First-principles data

r2SCAN+rVV10 gives tetrakis(tert-butoxo)hafnium adsorbed on a full inhibitor layer of bis(dimethylamino)dimethylsilane (bound by SiMe2(NMe2)2 + H* → SiC4H12N* + C2H7N; 2.1 per nm²) on amorphous SiO2 with 4.1 OH per nm² (1.45 nm² cell) (remark: crowded by its periodic images; one patch of a glass that a learned potential made; the slab has a lower form) a shortest carbon–hydrogen distance, from the molecule to an inhibitor of 2.79 Å, an elevation of the precursor's Hf above the highest non-hydrogen atom of the undisturbed layer of 2.9 Å and a q_Bader of the adsorbed molecule of 0.00 e.

r2SCAN+rVV10 gives tricarbonyl(cycloheptatriene)molybdenum adsorbed on a full inhibitor layer of ethanol (bound by EtOH + OH* → C2H5O* + H2O; 5.4 per nm²) on amorphous Al2O3 with 7.2 OH per nm² (1.11 nm² cell) (remark: one patch of a glass that a learned potential made; the slab has a lower form) a shortest carbon–hydrogen distance, from the molecule to an inhibitor of 2.47 Å, an elevation of the precursor's Mo above the highest non-hydrogen atom of the undisturbed layer of 1.6 Å and a q_Bader of the adsorbed molecule of 0.00 e.

r2SCAN+rVV10 predicts that tricarbonyl(trimethylenemethane)ruthenium adsorbed on a full inhibitor layer of 1-hexyne (bound by BuCCH → C6H9* + ½ H2; 6.3 per nm²), less one molecule per cell, on bare Ru(0001) (1.57 nm² cell) has a shortest carbon–hydrogen distance, from the molecule to an inhibitor of 2.73 Å, an elevation of the precursor's Ru above the highest non-hydrogen atom of the undisturbed layer of 3.1 Å and a q_Bader of the adsorbed molecule of 0.00 e.

r2SCAN+rVV10 gives (cyclopentadienyl)tris(dimethylamido)hafnium adsorbed on a full inhibitor layer of butanethiol (bound by BuSH → C4H9S* + ½ H2; 6.1 per nm²) on clean Cu(111) (1.48 nm² surface unit cell) a shortest carbon–hydrogen distance, from the molecule to an inhibitor of 2.76 Å, an elevation of the precursor's Hf above the highest non-hydrogen atom of the undisturbed layer of 4.5 Å and a q_Bader of the adsorbed molecule of 0.01 e.

r2SCAN+rVV10 predicts that tetrakis(dimethylamido)hafnium adsorbed on a full inhibitor layer of bis(dimethylamino)dimethylsilane (bound by SiMe2(NMe2)2 → SiC4H12N* + C2H6N*; 1.3 per nm²) on clean W(110) (1.48 nm² surface unit cell) has a shortest carbon–hydrogen distance, from the molecule to an inhibitor of 2.64 Å, an elevation of the precursor's Hf above the highest non-hydrogen atom of the undisturbed layer of 3.3 Å and a q_Bader of the adsorbed molecule of 0.00 e.

r2SCAN+rVV10 predicts that tricarbonyl(trimethylenemethane)ruthenium adsorbed on a full inhibitor layer of pivalic acid (bound by tBuCOOH → C5H9O2* + ½ H2; 3.9 per nm²) on clean TiN(100) surface (1.78 nm² surface unit cell) (remark: its electronic state is in doubt; the reference layer relaxed to a lower form) has a shortest carbon–hydrogen distance, from the molecule to an inhibitor of 2.79 Å, an elevation of the precursor's Ru above the highest non-hydrogen atom of the undisturbed layer of 3.7 Å and a q_Bader of the adsorbed molecule of -0.01 e.

r2SCAN+rVV10 gives bis(ethylcyclopentadienyl)ruthenium adsorbed on a full inhibitor layer of butanal (bound by butanal → C4H7O* + ½ H2; 5.9 per nm²) on clean Mo(110) (1.54 nm² surface unit cell) a shortest carbon–hydrogen distance, from the molecule to an inhibitor of 2.61 Å, an elevation of the precursor's Ru above the highest non-hydrogen atom of the undisturbed layer of 3.2 Å and a q_Bader of the adsorbed molecule of 0.00 e.